Simulation summary

formula, system, method, E_sol(P_Rh) [eV], E_sol(P_Rh) at the solubility limit [eV], ΔV per P-for-Rh substitution [Å³], P–vacancy binding energy for P on the Rh site [eV]
B2 YRh, isolated P solute atom, DFT-r2SCAN, -1.81, 1.60, 1.8, 0.27